Computed values

## intermetallic ZrIrAl (P-62m, no. 189)
HSE06 results
formation energy: -1.1 eV per atom

## MgGa2O4 (Pnma)
r2SCAN results
formation energy: -2.3 eV per atom

## silver thioarsenate (I-42m, no. 121)
r2SCAN results
formation energy: -0.2 eV per atom

## Rb2CdPbTe4 (rubidium cadmium lead telluride) (P4/nbm, no. 125)
MS-B86bl results
remark: doubtful: it includes the strain energy of another functional's geometry
formation energy: -0.6 eV per atom

## Ba4Zn6TlCdSn8 (I-42m, no. 121)
SOGGA results
remark: doubtful: it includes the strain energy of another functional's geometry
formation energy: -0.4 eV per atom

## intermetallic Co5Fe (Cmmm, no. 65)
HSE06 results
formation energy: -0.2 eV per atom

## Rh4CoNiZn6 (I4/mmm)
r2SCAN results
formation energy: -0.3 eV per atom

## intermetallic Sc5RhZn4 (P4/mmm, no. 123)
r2SCAN results
formation energy: -0.5 eV per atom